Crystal	Space group	System	Method	Remark	Result
La3Ni3Zn	Cmcm	r2SCAN structure, axes a < b < c	HSE06	-	ρλ along the a axis at constant λ 14.5 ×10⁻¹⁶ Ω m²; (ρ₀λ)_b, constant mean free path 29.3 ×10⁻¹⁶ Ω m²; ρ₀λ product along c (constant mean free path approximation) 22.1 ×10⁻¹⁶ Ω m²; resistivity × mean free path (constant MFP, based on direction-averaged conductivity) 20.3 ×10⁻¹⁶ Ω m²
the gas-phase dissociation HSCH2CH2SH → CH2SH + CH2SH	-	parent molecule: 1,2-ethanedithiol	PBE0-D3(BJ)//ωB97X-D3(BJ)	not checked against measurements	bond dissociation energy (BDE) at 0 K 3.16 eV